First-principles data

ruthenium (0001) with 100% of its fcc hollows filled by adsorbed H, reaction MoCl5 → MoCl4* + Cl*, 1.01 nm² of surface per supercell
functional: r²SCAN+rVV10
Mo–Cl separation at the saddle point for the bond that breaks: 2.74 Å
lower bound on the imaginary frequency along the reaction coordinate at the transition state: 36 1/cm
zero-point correction to the TS energy referenced to the separated reactants: 0.02 eV

clean Rh(111), reaction MoCl5 → MoCl4* + Cl* (dissociative adsorption), slab model with a 0.99 nm² lateral cell
functional: r²SCAN+rVV10
remark: r2SCAN+rVV10's magnetism here may be an artefact
R(Mo-Cl) in the transition-state geometry, bond broken: 3.23 Å
lower-bound estimate of the transition structure's imaginary frequency: 99 1/cm

clean Ir(111), reaction MoOCl4 → MoOCl3* + Cl* (dissociative adsorption), slab model with a 1.02 nm² lateral cell
functional: r²SCAN+rVV10
remark: the saddle covers only a later part of the step
R(Mo-Cl) in the transition-state geometry, bond broken: 3.21 Å
lower-bound estimate of the transition structure's imaginary frequency: 57 1/cm

bare a-Al₂O₃, reaction MoOCl4 → MoOCl3* + Cl*, 1.11 nm² of surface per supercell
functional: r²SCAN+rVV10
remark: one patch of a glass that a learned potential made
Mo–Cl separation at the saddle point for the bond that breaks: 2.52 Å
lower bound on the imaginary frequency along the reaction coordinate at the transition state: 185 1/cm
zero-point correction to the TS energy referenced to the separated reactants: 0.00 eV

bare Al(111), reaction MoCl5 → MoCl4* + Cl* (dissociative adsorption), 1.10 nm² cell
functional: r²SCAN+rVV10
R(Mo-Cl) in the transition-state geometry, bond broken: 3.56 Å
lower-bound estimate of the transition structure's imaginary frequency: 56 1/cm

clean Pd(111), reaction MoO2Cl2 → MoO2Cl* + Cl* (dissociative adsorption), slab model with a 1.05 nm² lateral cell
functional: r²SCAN+rVV10
remark: r2SCAN+rVV10's magnetism here may be an artefact
R(Mo-Cl) in the transition-state geometry, bond broken: 2.51 Å
lower-bound estimate of the transition structure's imaginary frequency: 29 1/cm